Formula, Case, Theory, Remark, Total Bader charge of the atoms that came from the gas (at the transition state) [e], Total Bader charge of the atoms that came from the gas (with the products adsorbed) [e]
α-cristobalite SiO2(101) with 4.9 single silanols per nm², "etch step (*O)3SiBr + HCl(g) → (*O)2SiBrCl + *OH (HCl breaking the Si-O back bond), 1.63 nm² cell", r2SCAN+rVV10, charges from the smooth valence density, -0.06, -0.05